DFT results

r2SCAN+rVV10 gives Nb3Sb3Te4 (I-42m) a calculated density of 8.04 g/cc, a decomposition energy (negative if stable) of 67 meV per atom, a cohesive energy of the solid of 4.26 eV/atom and a DOS at the Fermi level of 0.51 per eV per atom.

r²SCAN gives a (1 0 1)-oriented surface of AgDySe2 (I41md) a specific surface energy of 0.38 J m⁻².

r2SCAN+rVV10 gives Sn5Se6 (C2/m) an average volume per atom of 27.0 Å³ per atom.

HSEsol predicts that AlGa14NiO24 (P1) (remark: the magnetic order is undecided) has a magnetic moment per atom of 0.03 μB per atom.

r2SCAN+rVV10 predicts that a (1 1 0)-oriented surface of K2Sb4S7 (C2/c) has a specific surface energy of 0.31 J m⁻².

r²SCAN gives Mo2Sm2C3 (P21/c) (remark: 4f moments left out) a magnetic moment per atom of 0.00 μB per atom.

r²SCAN gives SrAuAl4Ge2 (R-3m) a calculated density of 5.27 g/cc, a decomposition energy (negative if stable) of -5 meV per atom, a cohesive energy of the solid of 3.91 eV/atom and a DOS at the Fermi level of 0.17 per eV per atom.

In experiments on BiB3O6 (C2), the density is 4.9 g/cm³. r2SCAN+rVV10 gives BiB3O6 (BIBO) (C2) a calculated density of 5.18 g/cc, a decomposition energy (negative if stable) of 37 meV per atom and a cohesive energy of the solid of 6.19 eV/atom.